Computed values

## ScIr2Ga4 (R-3m), (0001) surface, 6.9 Å film
DFT-LDA results
calculated band gap: 0.0 eV

## Mo1 Ti4 (110) surface (I4/m), 10.1 Å thick film
HSE06 hybrid DFT results
calculated band gap: 0.0 eV